First-principles data

r²SCAN+rVV10 shifted to the HSE06 gap gives KNa2Sn2Cl7 (Imm2) a calculated absorption edge offset above Eg of 0.00 eV, a direct optical absorption onset E_onset at 10 μm⁻¹ of 3.02 eV, a 589 nm absorption coefficient due to k-conserving transitions of 0.00 per μm and a maximum theoretical PV efficiency for a 0.5-micrometer-thick absorber (direct absorption only) of 12.5 %.